First-principles data

Compound & Symmetry & Functional & Result & expt. \\
\hline
MgTiPdIn & P4mm & PET-OMat-S (machine-learned potential) & shear modulus (VRH average) 35.71 GPa; E$_{VRH}$ 92.51 GPa; C11 111.1 GPa; C12 57.20 GPa; C13 58.73 GPa; C33 106.9 GPa & - \\
Ag3Zn3In & P63/m & MACE-MPA-0 (machine-learned potential) & shear modulus (VRH average) 18.82 GPa; E$_{VRH}$ 52.08 GPa; C11 94.59 GPa; C12 63.10 GPa; C13 62.78 GPa; C33 106.9 GPa & - \\
CoPdNi$_{2}$Si$_{4}$ & Pm, No. 6 & SevenNet-0 (machine-learned potential) & shear modulus (VRH average) 35.59 GPa; E$_{VRH}$ 99.40 GPa; ν$_{VRH}$ 0.397 & - \\
Ba$_{2}$GeBi$_{2}$ & C2/m, No. 12 & PET-OMAD-S+D3(BJ) (machine-learned potential) & shear modulus (VRH average) 15.08 GPa; E$_{VRH}$ 39.26 GPa; ν$_{VRH}$ 0.301; v$_{L}$ (polycrystal) 2.659 km/s; transverse elastic wave velocity in the polycrystal 1.418 km/s; elastic Debye temperature θ$_{D}$ 145.8 K & - \\
BaZnBiSb & I4/mmm, No. 139 & PET-OMAD-S (machine-learned potential) & shear modulus (VRH average) 20.61 GPa; E$_{VRH}$ 51.78 GPa; C11 72.50 GPa; C12 34.13 GPa; C13 22.82 GPa; C33 37.56 GPa & - \\
AgInGeO$_{4}$ & I-4, No. 82 & GGA-PBEsol & shear modulus (VRH average) 11.99 GPa; E$_{VRH}$ 33.79 GPa; C11 92.14 GPa; C12 68.20 GPa; C13 58.62 GPa & - \\
K$_{6}$O$_{2}$Se & P-31m, No. 162 & GGA-PBEsol & shear modulus (VRH average) 7.19 GPa; E$_{VRH}$ 18.84 GPa; C11 27.41 GPa; C12 13.51 GPa; C13 11.87 GPa & - \\
ordered Al$_{1.5}$In$_{0.5}$O$_{3}$ & C2/m, No. 12 & SevenNet-0 (machine-learned potential) & shear modulus (VRH average) 69.46 GPa; E$_{VRH}$ 182.2 GPa; highest Γ-point phonon frequency of the simulation cell 871.6 cm^-1; ν$_{VRH}$ 0.311; v$_{L}$ (polycrystal) 7.294 km/s; transverse elastic wave velocity in the polycrystal 3.817 km/s & - \\
LaMnSbO$_{6}$ & P312, No. 149 & SevenNet-l3i5 (machine-learned potential) & shear modulus (VRH average) 49.08 GPa; E$_{VRH}$ 130.8 GPa; C11 228.9 GPa; C12 116.2 GPa; C13 86.99 GPa; C33 162.2 GPa & - \\
MgPtIn & F-43m, No. 216 & SevenNet-l3i5 (machine-learned potential) & shear modulus (VRH average) 13.27 GPa; E$_{VRH}$ 37.72 GPa; C11 98.15 GPa; C12 70.13 GPa; C44 12.80 GPa; ν$_{VRH}$ 0.421 & - \\
CoPt$_{5}$ & P-62m, No. 189 & MEAM (force field) & shear modulus (VRH average) 78.00 GPa; E$_{VRH}$ 213.2 GPa; C11 384.3 GPa; C12 222.8 GPa; C13 196.5 GPa; C33 397.9 GPa & - \\
Ni$_{8}$InSn$_{2}$ & Immm, No. 71 & PET-OMat-S (machine-learned potential) & shear modulus (VRH average) 45.46 GPa; E$_{VRH}$ 123.5 GPa; ν$_{VRH}$ 0.358; v$_{L}$ (polycrystal) 4.788 km/s; transverse elastic wave velocity in the polycrystal 2.250 km/s; elastic Debye temperature θ$_{D}$ 314.2 K & - \\
CaWO4 & P2/c & PET-OMat-S+D3(BJ) (machine-learned potential) & shear modulus (VRH average) 44.10 GPa; E$_{VRH}$ 114.9 GPa; ν$_{VRH}$ 0.302; v$_{L}$ (polycrystal) 5.075 km/s; transverse elastic wave velocity in the polycrystal 2.702 km/s; elastic Debye temperature θ$_{D}$ 380.4 K & CaWO4 (I41/a): Young's modulus 96 GPa, Poisson's ratio 0.29; CaWO4 (tetragonal, I41/a): shear modulus 37.18 GPa (295 K, Hill average of measured adiabatic single-crystal elastic constants), longitudinal speed of sound 4.616 km/s (293 K, Hill average of measured adiabatic single-crystal elastic constants), transverse speed of sound 2.466 km/s (293 K, Hill average of measured adiabatic single-crystal elastic constants), Debye temperature 349.5 K (293 K, from elastic constants, Hill average of single-crystal elastic constants) \\
InAlGaP$_{2}$As & C2, No. 5 & GFN1-xTB (tight binding) & shear modulus (VRH average) 28.71 GPa; E$_{VRH}$ 75.56 GPa; highest Γ-point phonon frequency of the simulation cell 390.3 cm^-1; ΔE$_{mix}$ vs. Imm2 InAl$_{2}$P$_{2}$As and Imm2 InGa$_{2}$P$_{2}$As -30.15 meV atom⁻¹; ν$_{VRH}$ 0.316; empirical Vickers hardness estimate 4.335 GPa & - \\
WMo$_{4}$Ni & P-1, No. 2 & EAM (force field) & shear modulus (VRH average) 108.2 GPa; E$_{VRH}$ 280.0 GPa; ν$_{VRH}$ 0.294; v$_{L}$ (polycrystal) 5.709 km/s; transverse elastic wave velocity in the polycrystal 3.082 km/s; elastic Debye temperature θ$_{D}$ 413.3 K & - \\
AgCu$_{7}$ & P4/mmm, No. 123 & EAM (force field) & shear modulus (VRH average) 47.80 GPa; E$_{VRH}$ 128.9 GPa; C11 232.8 GPa; C12 80.74 GPa; C13 124.8 GPa; C33 156.4 GPa & - \\